When the yttrium platinum antimonide (110) [F-43m]/PZT 50/50 (100) [I4mm] [perovskite (110)] heterointerface is calculated with r2SCAN+rVV10 with HSE06 band edges, the VBO (YPtSb relative to Pb2ZrTiO6) is 2.90 eV.

When tin(100) on tantalum nitride (110) (rock salt structure) is calculated with r2SCAN+rVV10, the interfacial separation is 2.12 Å.

We ran HSE06 + SOC on the GaAs0.5Sb0.5–Al0.1875Ga0.8125As0.4375Sb0.5625 heterointerface, pseudomorphic on InP(001) and found that its CBO (Al0.1875Ga0.8125As0.4375Sb0.5625 relative to GaAs0.5Sb0.5) is 0.212 eV, its VBO (GaAs0.5Sb0.5 relative to Al0.1875Ga0.8125As0.4375Sb0.5625) is 0.00942 eV, its calculated band gap of GaAs0.5Sb0.5 is 0.741 eV and its calculated band gap of Al0.1875Ga0.8125As0.4375Sb0.5625 is 0.962 eV.

We ran r2SCAN+rVV10 with HSE06 band edges on the molybdenum disulfide (0001) [P63/mmc]/calcium orthostannate (010) [Pbam] heterointerface and found that its VBO (MoS2 relative to Ca2SnO4) is 0.919 eV and its CBO (MoS2 relative to Ca2SnO4) is -2.11 eV.

We ran r²SCAN on a-Si0.9P0.1O2.05 on a gallium nitride substrate (remark: a learned potential made the glass) and found that its insulator mass density ρ is 2.26 g/cc and its ε_inf (insulator) is 2.15.

We ran r2SCAN+rVV10 on rock-salt hafnium(IV) carbide and found that its D_calc is 12.74 g/cc, its formation energy ΔEcp relative to the most competing phases is -85 meV per atom, its cohesive energy of the solid is 8.32 eV/atom and its density of states at the Fermi level is 0.12 per eV per atom. In experiments on it, the density is 12.67 g/cm³ (fcc) and the cohesive energy is 1510 kJ/mol (B1).

We ran r2SCAN+rVV10 with HSE06 band edges on copper(100) [Fm-3m] on a strontium hafnate (010) [Pnma] substrate (remark: this method failed a lab check: a barrier's change between two metals on one substrate) and found that its electron injection barrier is 2.13 eV and its hole injection barrier is 3.61 eV.

We ran BEEF-vdW on La2Zr2Cu2O [I4/mmm] and found that its calculated bandgap is 0.00 eV.